{"compound": "zinc blende Si0.5Ge0.5", "system": "gallium at the silicon position adjacent to the oxygen interstitial, an ordered alloy, charge -1, Cs symmetry, local vibrational mode: the highest of 3, mainly a stretch of Si-O", "method": "RPBE at r2SCAN's lattice", "harmonic wavenumber (64-site cell, one k-point) [cm-1]": 950}
{"compound": "amorphous InGaZnO4 with 6.9 OH/nm²", "system": "band of the symmetric Si-C stretch of CH3 bonded to Si (one mode per cell) at the reacting site before the step O-H* + O-SiMe2(NMe2)* → (O)2SiMe2* + HNMe2 (earlier: SiMe2(NMe2)2 binds at O-H and loses NMe2 as HNMe2), 1.2 nm² cell", "method": "DFT-PBEsol", "remark": "such values missed their lab check in r2SCAN+rVV10; one small patch, and a learned potential made the glass", "harmonic wavenumber [cm-1]": 668}
{"compound": "zinc-blende ZnS", "space_group": "F-43m", "system": "Ag on Zn's site next to interstitial H, charge 0, C3v symmetry, local vibrational mode: the 2nd highest of 4, a bend or wag of H across its bond to S, 2-fold degenerate", "method": "DFT (r2SCAN)", "harmonic wavenumber [cm-1]": 519, "harmonic wavenumber (64-site cell, one k-point) [cm-1]": 522, "harmonic wavenumber (D in place of the defect's H) [cm-1]": 386}
{"compound": "zinc blende InP", "space_group": "#216", "system": "magnesium at the indium position adjacent to nitrogen at the phosphorus position, charge -1, C3v symmetry, local vibrational mode: the 3rd highest of 4, in a phonon gap", "method": "HSE06 at r2SCAN's lattice", "remark": "its lab check passed, but had no case like this", "harmonic wavenumber (64-site cell, one k-point) [cm-1]": 227}
{"compound": "4H-CSi", "space_group": "#186", "system": "magnesium at the silicon position adjacent to sulfur at the carbon position, 4H polytype, charge +1, C3v symmetry, local vibrational mode: the 2nd highest of 2, mostly of atoms other than the defect's Mg, in a phonon gap", "method": "HSE06 at r2SCAN's lattice", "remark": "its lab check passed, but had no case like this", "harmonic wavenumber (96-site cell, one k-point) [cm-1]": 650}
{"compound": "hydroxylated (101) face of α-cristobalite SiO2 with 4.9 OH nm⁻² present as single silanols", "system": "band of the torsion of OH bonded to Si (one mode per cell) at the reacting site before the step O-HfCl3* + H2Se → O-HfCl2(SeH)* + HCl (earlier: HfCl4 binds at O-H and loses Cl as HCl), 1.6 nm² cell", "method": "r2SCAN+rVV10", "remark": "such values missed their lab check in r2SCAN+rVV10", "harmonic wavenumber [cm-1]": 509, "harmonic wavenumber with D in place of H [cm-1]": 369}
{"compound": "β-Si3N4(0001) with NH2 and NH coverages of 6.0 and 6.0 nm⁻²", "system": "band of the scissor of NH2 bonded to Si (mixed with the scissor of NH2 bonded to Hf; the lower in wavenumber of 2 such; one mode per cell) at the reacting site before the step N-HfCl(NH2)2* + NH3 → N-Hf(NH2)3* + HCl (earlier: HfCl4 binds at N-H and loses Cl as HCl, then NH3 replaces the grafted group's Cl with NH2, releasing HCl (twice)), 1.5 nm² cell", "method": "rev-vdW-DF2", "remark": "such values missed their lab check in r2SCAN+rVV10", "harmonic wavenumber [cm-1]": 1482}
{"compound": "2H-MoS2", "system": "rhenium at the molybdenum position adjacent to the hydrogen interstitial, 2H polytype, at the measured lattice, charge 0, Cs symmetry, local vibrational mode: the highest of 3, mainly a stretch of S-H", "method": "DFT-PBEsol", "harmonic wavenumber [cm-1]": 1925}
{"compound": "bare (0001)-oriented Ru", "system": "band of the Ru-C stretch of CH bonded to two C and Ru (mixed with the skeletal bend at CH bonded to two C and Ru; one mode per cell) at the reacting site after the step C5H5* → C5H4* + H* (earlier: Cp is adsorbed alone), 1.0 nm² cell", "method": "DFT-PBEsol", "remark": "such values missed their lab check in r2SCAN+rVV10; the product may have lower forms", "harmonic wavenumber [cm-1]": 395}
{"compound": "Si(110) with adsorbed H covering the rest of the surface", "system": "band of the antisymmetric deformation of CH3 bonded to Si (mixed with the antisymmetric deformation of CH3 bonded to Ga; 2 modes per cell) at the reacting site after the step Ga(CH3)3(g) → Ga(CH3)2* + CH3* (at two bonded surface atoms (bare Si and bare Si)), 1.3 nm² cell", "method": "rev-vdW-DF2", "remark": "the product may have lower forms", "harmonic wavenumber (intensity-weighted mean) [cm-1]": 1397}
{"compound": "surface-hydroxylated α-Al2O3(0001) with bridge-bonded OH at an areal density of 15.3 nm⁻²", "system": "band of the symmetric Mo-F stretch of F bonded to Mo (one mode per cell) at the reacting site after the step O-MoF5* + H2O → O-MoF4(OH)* + HF (earlier: MoF6 binds at O-H and loses F as HF), 1.4 nm² cell", "method": "r2SCAN+rVV10", "remark": "such values missed their lab check in r2SCAN+rVV10; the product may have lower forms; less sure, as it couples to atoms that were held", "harmonic wavenumber [cm-1]": 630}
{"compound": "cubic O3Y2", "space_group": "#206", "system": "oxygen monovacancy adjacent to the hydrogen interstitial, charge +1, C1 symmetry, local vibrational mode: the 2nd highest of 3", "method": "DFT (r2SCAN)", "remark": "the H fills the vacancy", "harmonic wavenumber [cm-1]": 868}
{"compound": "bare (111)-oriented Al", "system": "band of the bend of CH bonded to two C and Ru (mixed with the bend of CH bonded to two C; the 3rd highest in wavenumber of 6 such; 3 modes per cell) at the reacting site after the step RuCp2 → Ru(C5H5)* + C5H5*, 1.1 nm² cell", "method": "DFT-PBEsol", "remark": "such values missed their lab check in r2SCAN+rVV10; the product may have lower forms", "harmonic wavenumber (intensity-weighted mean) [cm-1]": 1029}
{"compound": "aminated monoclinic HfO2(001) covered with bridging NH2 (3.8 per nm²) and bridging OH (3.8 per nm²)", "system": "band of the bend of NH bonded to two Hf and Mo (the lower in wavenumber of 2 such; one mode per cell) at the reacting site after the step N-H* + MoO2Cl2 → N-MoO2Cl* + HCl, 1.1 nm² cell", "method": "r2SCAN+rVV10", "remark": "such values missed their lab check in r2SCAN+rVV10; the product may have lower forms", "harmonic wavenumber [cm-1]": 707}
{"compound": "cubic AsB", "space_group": "#216", "system": "carbon at the arsenic position adjacent to a boron monovacancy, charge -1, C3v symmetry, local vibrational mode: the 2nd highest of 5, mostly of atoms other than the defect's C, 2-fold degenerate, in a phonon gap", "method": "DFT (r2SCAN)", "remark": "its lab check passed, but had no case like this; the ground state's spin is unsure; another spin is lower in r2SCAN", "harmonic wavenumber [cm-1]": 552, "harmonic wavenumber (64-site cell, one k-point) [cm-1]": 557}
{"compound": "GaAs(110) surface with each top-layer Ga capped by one OH and each top-layer As by one H", "system": "loss peak (mostly the O-H stretch of OH bonded to Ga) in the infrared difference spectrum (after less before, reacting groups only, field normal to the surface, 20 cm-1 line width) of the step O-H* + MoO2Cl2 → O-MoO2Cl* + HCl, 1.4 nm² cell", "method": "r2SCAN+rVV10", "remark": "the product may have lower forms", "harmonic wavenumber [cm-1]": 3778}
{"compound": "p(2×2)-O on Ir(111) at a quarter monolayer in fcc hollows", "system": "band of the bend of CH bonded to two C and Ru (mixed with the C-C stretch of CH bonded to two C and Ru; the 4th highest in wavenumber of 7 such; one mode per cell) at the reacting site after the step RuCp2 → C10H9Ru* + H* (RuCp2 dissociates at a C-H bond of a ring), 1.0 nm² cell", "method": "r2SCAN+rVV10", "remark": "such values missed their lab check in r2SCAN+rVV10; the product may have lower forms", "harmonic wavenumber [cm-1]": 1194, "harmonic wavenumber with D in place of H [cm-1]": 959}
{"compound": "AlN(10-10), with one NH2 on each top Al and one H on each top N", "system": "band of the symmetric Si-C stretch of CH3 bonded to Si (the higher in wavenumber of 2 such; one mode per cell) at the reacting site after the step N-H* + SiMe3(NMe2) → N-SiMe3* + HNMe2, 0.9 nm² cell", "method": "DFT-PBEsol", "remark": "the product may have lower forms; less sure, as it couples to atoms that were held", "harmonic wavenumber [cm-1]": 627}
{"compound": "hydroxylated m-ZrO2(-111) surface at a bridging OH coverage of 4.5 nm⁻²", "system": "band of the Zr-O stretch of O bonded to Hf and Zr (mixed with the antisymmetric Zr-O stretch of O bonded to Hf and three Zr; one mode per cell) at the reacting site after the step O-HfCl3* + H2O → O-HfCl2(OH)* + HCl (earlier: HfCl4 binds at O-H and loses Cl as HCl), 1.3 nm² cell", "method": "DFT-PBEsol", "remark": "such values missed their lab check in r2SCAN+rVV10; the product may have lower forms; less sure, as it couples to atoms that were held", "harmonic wavenumber [cm-1]": 590}
{"compound": "bare (110)-oriented W", "system": "band of the rock of CH2 bonded to C and S (mixed with the rock of CH3 bonded to C; one mode per cell) at the reacting site after the step EtSH → SEt* + H* (EtSH dissociates at a bond to H), 1.1 nm² cell", "method": "rev-vdW-DF2", "remark": "such values missed their lab check in r2SCAN+rVV10; the product may have lower forms", "harmonic wavenumber [cm-1]": 742}
{"compound": "bare (110)-oriented Mo", "system": "band of the twist of CH2 bonded to C and Ru (mixed with the rock of CH2 bonded to C and Ru; the lower in wavenumber of 2 such; one mode per cell) at the reacting site after the step Ru(dmbd)(CO)3 → Ru(dmbd)(CO)2* + CO* (dmbd = 2,3-dimethylbutadiene), 1.1 nm² cell", "method": "rev-vdW-DF2", "remark": "such values missed their lab check in r2SCAN+rVV10; the product may have lower forms", "harmonic wavenumber [cm-1]": 727}
{"compound": "cubic CaF2", "space_group": "#225", "system": "oxygen at the fluorine position, charge -1, Td symmetry, local vibrational mode: the only one, 3-fold degenerate", "method": "PBEsol at r2SCAN's lattice", "harmonic wavenumber [cm-1]": 471}
{"compound": "A-La2O3", "system": "aluminum at the lanthanum position adjacent to strontium at the lanthanum position, charge -1, C1 but nearly Cs symmetry, local vibrational mode: the 3rd highest of 4", "method": "HSE06 at r2SCAN's lattice", "remark": "its lab check passed, but had no case like this", "harmonic wavenumber [cm-1]": 660}
{"compound": "diamond-cubic Ge", "space_group": "#227", "system": "substitutional silicon adjacent to substitutional silicon, at the measured lattice, charge 0, D3d symmetry, local vibrational mode: the 3rd highest of 3, shared by the defect's Si and Si, 2-fold degenerate", "method": "DFT (r2SCAN)", "harmonic wavenumber [cm-1]": 366, "harmonic wavenumber (64-site cell, one k-point) [cm-1]": 360, "harmonic wavenumber (³⁰Si in place of ²⁸Si at both of the defect's Si) [cm-1]": 357}